First-principles data

Within ωB97M-V/SMD//B3LYP-D4, the third saddle point along the aqueous H2O2-mediated Sn-O bond breaking of SnF3-OSn(OH)3 (cluster model for SnO2), with H2O2 keeping its O-O bond (3 further explicit waters, etchant at 1 mol/L, a path on which the metal first binds the new group; at this point: Sn-O breaks) is found to have an IAO charge on the central Sn atom of 2.09 e and an intrinsic atomic orbital (IAO) charge of the departing oxygen of -0.88 e.